trigonal ordered Ba0.5Sr0.5AgP in P-3m1, #164; r2SCAN+rVV10; G 39.7 GPa; elastic modulus 98.1 GPa; lateral contraction ratio ν 0.23; density ρ 5.73 g/cm3; K 59.4 GPa; universal anisotropy 0.28
triclinic C13H16N4O3 in P-1, #2; r2SCAN+rVV10; G 6.2 GPa; elastic modulus 16.6 GPa; lateral contraction ratio ν 0.33; density ρ 1.44 g/cm3; K 14.9 GPa; universal anisotropy 7.3